{"formula": "oxygen (O)", "sg": "C2/m", "case": "at p = 4.5 GPa", "xc": "PBEsol+D3(BJ)", "remark": "doubtful", "directionally averaged hole effective mass (harmonic mean) [m0]": 2.063}
{"formula": "Ir-Rh-Zn-Al compound IrRhZnAl", "sg": "F4̄3m", "xc": "PBEsol", "remark": "doubtful", "average DOS within approximately ±0.4 eV of the Fermi level [states/eV per atom]": 0.319}
{"formula": "strontium palladium oxide SrPdO₃", "sg": "P6₃/mmc", "xc": "PBEsol", "average electron effective mass [m0]": 0.92}
{"formula": "ZrRu₃Ge₂Si₂", "sg": "Pm", "xc": "MACE-MPA-0 (machine-learned potential)", "volume [Å³/atom]": 15.0}